Computed values

With r2SCAN meta-GGA, we obtain for a Zn atom (bonded to 4 O; 2.86 Å from the defect) at interstitial H (charge +1; as a hydroxyl; nearest metals Zn at 2.5 Å, Zn at 2.5 Å, In at 2.6 Å, Zn at 2.9 Å and Zn at 2.9 Å) in a-In-Zn-O (cation ratio In:Zn = 1:1) (remark: such values missed their lab check; a learned potential made the glass) a ⁶⁷Zn quadrupole coupling C_Q (eQV_zz/h) of 26.8 MHz and an EFG tensor asymmetry of 0.46.

With HISS, we obtain for interstitial O near the interface of Al2O3 on Ga-terminated GaAs(001) (2.4 Å into the GaAs from interface 2, the lower cation-terminated (001) face of GaAs against Al2O3, bonded to 1 As + 1 Ga at charge 0, bonded to 4 Ga at charge -2) (remark: one site in one model; its depth differs with its charge; the same calculation in HSE06 missed its lab check) a spacing of the (q/q−1) and (q+1/q) charge transition levels, U_eff = ε(q/q−1) − ε(q+1/q), at q = -1 of -3.06 eV.

Calculations on interstitial N next to a vacancy of Al in Al6Re (space group Cmcm) (vacancy on the 8f Al site, in another hole beside the vacant site) with PBEsol + defect scattering theory (remark: not checked against measurements; only the initial slope, as a whole at.% may add far less) yield a direction-averaged residual resistivity per atomic percent in the dilute limit of 97.8 μΩ cm per at.%.

Calculations on Al(CH<sub>3</sub>)<sub>2</sub> on Al/Rh-terminated RhAl(110) at an initial Al adatom coverage of 15.8 × 10¹⁴ cm⁻² (1.01 nm² cell) with optB88-vdW//rev-vdW-DF2 (remark: the same calculation in rev-vdW-DF2 missed its lab check on clean surfaces) yield a formation energy (reference species: Al(s), CH<sub>4</sub>(g), H<sub>2</sub>(g)) of 0.51 eV and an adsorption energy relative to that on the clean surface (positive = destabilized) of 0.70 eV.

Calculations on one impact of a neutral 25 eV Ar atom on SiO<sub>2</sub> (α-cristobalite) (101) with 2.4 (CH3)3SiO– and 2.4 OH per nm² (incident along the normal, on a line that passes 1.79 Å from H 0.4 Å above the top and 1.19 Å from H 0.1 Å below the top, slab at 0 K) with PBEsol on r²SCAN geometries (remark: not checked against measurements; a longer run might end differently; one trajectory, not a mean) yield an E<sub>final</sub> − E<sub>initial</sub> (relaxed slab + outgoing species at rest vs. untouched slab + free projectile) of 0.28 eV.

With r²SCAN+rVV10, we obtain for the etch step (*Si)2(*SiBr)SiBr + MeOH(g) → (*Si)2(*SiBr)Si(OCH3) + HBr(g) (MeOH replacing Br) on Si(100)-(2×1), with one Br on each dimer atom (1.18 nm² cell) (remark: this method missed its lab check on barriers) a reaction barrier measured from the adsorbed initial state of 0.89 eV, a transition-state energy minus the sum of the isolated reactant energies of 0.65 eV, an E(TS) − E(adsorbed products) of 0.79 eV and a max(E<sub>later</sub> − E<sub>earlier</sub>) over all pairs of states on the reaction pathway, desorption included of 0.89 eV.

With PBE0-D3(BJ)//ωB97X-D3(BJ), we obtain for the gas-phase protolysis Mo((CH3)3CN)2(N(CH3)2)2 + HI → Mo((CH3)3CN)2(N(CH3)2)I + HN(CH3)2 (remark: the same calculation in ωB97M-V missed its lab check on transition metals' reaction enthalpies) a 298 K reaction enthalpy of -90.4 kJ mol⁻¹.

With rev-vdW-DF2, we obtain for the band of the scissor of NH2 bonded to Si (mixed with the scissor of NH2 bonded to Hf; 3 modes per cell) at the reacting site before the step N-H* + N-Hf(NH2)3* → (N)2Hf(NH2)2* + NH3 (earlier: HfCl4 binds at N-H and loses Cl as HCl, then NH3 replaces the grafted group's Cl with NH2, releasing HCl (three times)) on β-Si3N4(0001) with 6.0 NH2 and 6.0 NH per nm² (1.5 nm² cell) (remark: not checked against measurements) an absolute IR intensity A per cell (E-field perpendicular to the surface) of 70 km/mol.